Simulation summary

When the O(i) defect in bixbyite Y2O3 (charge +1, spin 1/2, about C1 symmetry, nucleus: Y with 6 O at 2.16 to 2.32 Å, 2.29 Å from the atom with the most spin) is calculated with r2SCAN on HSE06 geometries (remark: the isotropic part lacks core polarization), the A_iso(⁸⁹Y) is 4.51 MHz and the ⁸⁹Y dipolar hyperfine coupling constant T (A∥ = A_iso + 2T) is 0.11 MHz.